DFT results

At the PET-OMat-S (machine-learned potential) level, W2IrNi [Pmm2] (-1.5% uniaxial strain along [100]) (remark: without LO-TO splitting) shows a highest-frequency Γ mode without LO–TO splitting of 222 cm-1.